Calculated properties

## Na₂Si₂O₅ with an amorphous structure, reaction Si-O + HF → Si-F + H-O of one molecule with one Si-O bond, precursor state, intact molecule beside a representative 1.61 Å bond in a 162° Si–O–Si bridge, target Si bound to 4 O, departing O to 2 Si
r2SCAN+rVV10 results
remark: a learned potential made the glass; other bonds change too
distance from the attacked Si to the leaving O: 1.65 Å
distance from the attacked Si to the molecule's F: 3.09 Å
distance from the molecule's F to the transferred H: 0.96 Å
distance from the leaving O to the transferred H: 1.67 Å

## CaMgSi₂O₆ with an amorphous structure, reaction Si-O + HF → Si-F + H-O of one molecule with one Si-O bond, after reaction at a typical 1.65 Å bond between the Si under attack (4 O neighbors) and the leaving O (2 Si neighbors, bond angle 121°)
r2SCAN+rVV10 results
remark: a learned potential made the glass; other bonds change too
distance from the attacked Si to the leaving O: 3.42 Å
distance from the attacked Si to the molecule's F: 1.67 Å
distance from the molecule's F to the transferred H: 1.56 Å
distance from the leaving O to the transferred H: 0.97 Å

## borosilicate glass with an atomic ratio B:Si = 4:15 (modeled as Si₃₀B₈O₇₂), reaction Si-O + H2 → Si-H + H-O of one molecule with one Si-O bond, precursor state, intact molecule beside a representative 1.62 Å bond in a 136° Si–O–Si bridge, target Si bound to 4 O, departing O to 2 Si
r2SCAN+rVV10 results
remark: the glass is a bond-switching model
distance from the attacked Si to the leaving O: 1.62 Å
distance from the attacked Si to the molecule's attacking H: 3.13 Å
distance from the molecule's attacking H to the transferred H: 0.74 Å
distance from the leaving O to the transferred H: 2.61 Å

## porous methylated silica glass (SiCOH) containing two CH3 groups per three Si (modeled by Si₂₇C₁₈O₄₅H₅₄), reaction Si-O + H2S → Si-SH + H-O of one molecule with one Si-O bond, at one 1.63 Å bond picked for a low product, with the attacked Si bonded to 3 O and 1 C, and the leaving O to 2 Si at an angle of 151° to the bond, at the transition state
r2SCAN+rVV10 results
remark: the glass is a bond-switching model
distance from the attacked Si to the leaving O: 1.87 Å
distance from the attacked Si to the molecule's S: 2.50 Å
distance from the molecule's S to the transferred H: 1.99 Å
distance from the leaving O to the transferred H: 1.01 Å

## borophosphosilicate glass with three B and two P to 14 Si (modelled as Si28B6P4O75), reaction Si-O + HBr → Si-Br + H-O of one molecule with one Si-O bond, at one 1.62 Å bond picked as typical, with the attacked Si bonded to 4 O, and the leaving O to 2 Si at an angle of 142° to the bond, with the molecule beside it, before it reacts
r2SCAN+rVV10 results
remark: the glass is a bond-switching model
distance from the attacked Si to the leaving O: 1.62 Å
distance from the attacked Si to the molecule's Br: 4.36 Å
distance from the molecule's Br to the transferred H: 1.49 Å
distance from the leaving O to the transferred H: 4.20 Å

## amorphous SiOCN containing 11 atomic percent hydrogen (modeled as Si₄₀O₄₀N₁₈C₁₀H₁₄), reaction Si-O + H2S → Si-SH + H-O of one molecule with one Si-O bond, post-reaction structure for one scissile bond (1.63 Å, chosen for a low TS), attacked Si center bound to 4 O, leaving-group O to 2 Si at 144° to the scissile bond
r2SCAN+rVV10 results
remark: the glass is a bond-switching model
distance from the attacked Si to the leaving O: 3.05 Å
distance from the attacked Si to the molecule's S: 2.11 Å
distance from the molecule's S to the transferred H: 3.95 Å
distance from the leaving O to the transferred H: 0.98 Å

## SiOₓ glass (x = 1.75, simulated as Si₄₀O₇₀), reaction Si-O + HCl → Si-Cl + H-O of one molecule with one Si-O bond, at one 1.62 Å bond picked as typical, with the attacked Si bonded to 3 O and 1 Si, and the leaving O to 2 Si at an angle of 156° to the bond, at the transition state
r2SCAN+rVV10 results
remark: the glass is a bond-switching model
distance from the attacked Si to the leaving O: 1.92 Å
distance from the attacked Si to the molecule's Cl: 2.63 Å
distance from the molecule's Cl to the transferred H: 1.60 Å
distance from the leaving O to the transferred H: 1.09 Å

## Hf₂Si₂O₅N₂ with an amorphous structure, reaction Si-O + H2 → Si-H + H-O of one molecule with one Si-O bond, at one 1.64 Å bond picked for a low transition state, with the attacked Si bonded to 3 O and 1 N, and the leaving O to 1 Si and 2 Hf at angles of 90° and 138° to the bond, in the product
r2SCAN+rVV10 results
remark: a learned potential made the glass; other bonds change too; the attacked bond doesn't fully break
distance from the attacked Si to the leaving O: 1.78 Å
distance from the attacked Si to the molecule's attacking H: 1.60 Å
distance from the molecule's attacking H to the transferred H: 2.13 Å
distance from the leaving O to the transferred H: 0.97 Å

## SiOₓ glass (x = 1.5, simulated as Si₄₄O₆₆), reaction Si-O + HCl → Si-Cl + H-O of one molecule with one Si-O bond, precursor state, intact molecule beside a representative 1.63 Å bond in a 156° Si–O–Si bridge, target Si bound to 4 O, departing O to 2 Si
r2SCAN+rVV10 results
remark: the glass is a bond-switching model
distance from the attacked Si to the leaving O: 1.62 Å
distance from the attacked Si to the molecule's Cl: 3.61 Å
distance from the molecule's Cl to the transferred H: 1.30 Å
distance from the leaving O to the transferred H: 2.95 Å